BEEF-vdW predicts that monoclinic Mg4Cd4S2AsTe5 (P2) (intermediate pair) (remark: doubtful: it includes the strain energy of another functional's geometry) has an energy change ΔE on forming the pair from isolated defects of 0.009 eV.
SevenNet-0 (machine-learned potential) gives orthorhombic Fe7PdB4 (Immm) (pair in the close arrangement) an energy change ΔE on forming the pair from isolated defects of -0.439 eV.
DFT (PBEsol) predicts that triclinic Ga2Al9InP6Sb6 (P1) (intermediate pair) (remark: doubtful: the reference from which the result counts may be unsound) has an energy change ΔE on forming the pair from isolated defects of 0.096 eV.
hybrid DFT (HSE06) predicts that orthorhombic Co25Pb2 (Immm) (pair in the close arrangement) (remark: doubtful: it includes the strain energy of another functional's geometry) has an energy change ΔE on forming the pair from isolated defects of -0.363 eV.
MACE-MPA-0 (machine-learned potential) predicts that orthorhombic La4Ni3CO7 (Cmme) (pair in the close arrangement) has an energy change ΔE on forming the pair from isolated defects of -0.734 eV.
GFN1-xTB (tight binding) predicts that orthorhombic ordered Ge1.5Si15.5Ga (Fmm2) (two solute atoms far from each other) has an energy change ΔE on forming the pair from isolated defects of -0.094 eV.
HISS gives monoclinic Mg7BeC16 (Cm) (pair in the close arrangement) (remark: doubtful: it includes the strain energy of another functional's geometry) an energy change ΔE on forming the pair from isolated defects of -0.502 eV.
DFT (r2SCAN) predicts that LiHg11Se6Te6 (P1) (middle pair) (remark: doubtful: the reference from which the result counts may be unsound) has an energy change ΔE on forming the pair from isolated defects of 0.321 eV.
DFT (PBEsol) predicts that tetragonal In7PdSb8 (P-4m2) (two solute atoms far from each other) (remark: doubtful) has an energy change ΔE on forming the pair from isolated defects of 0.018 eV.
SOGGA11 gives tetragonal Mn7FeAl8 (I4/mmm) (pair in the close arrangement) (remark: doubtful: it includes the strain energy of another functional's geometry) an energy change ΔE on forming the pair from isolated defects of -0.011 eV.
CHGNet 0.3.0 (machine-learned potential) predicts that tetragonal Ta2NbW5Ge2Si14 (P4mm) (two solute atoms far from each other) has an energy change ΔE on forming the pair from isolated defects of 0.007 eV.
hybrid DFT (HSE06) gives monoclinic Ta2Nb5MoAsP7 (Cm) (pair in the close arrangement) (remark: doubtful: it includes the strain energy of another functional's geometry) an energy change ΔE on forming the pair from isolated defects of -0.015 eV.
MACE-MPA-0 (machine-learned potential) predicts that monoclinic PdPt9Al6 (Cm) (intermediate pair) has an energy change ΔE on forming the pair from isolated defects of -0.011 eV.
DFT (PBEsol) predicts that PdB11Si4 (P1) (middle pair) (remark: doubtful: the reference from which the result counts may be unsound) has an energy change ΔE on forming the pair from isolated defects of -2.454 eV.
DFT (r2SCAN) gives triclinic Zn8CdSe9 (P1) (two solute atoms far from each other) an energy change ΔE on forming the pair from isolated defects of -0.014 eV.
DFT (r2SCAN) gives Ir4Rh2Co2Al7Ga (C2/m) (close pair) an energy change ΔE on forming the pair from isolated defects of -0.004 eV.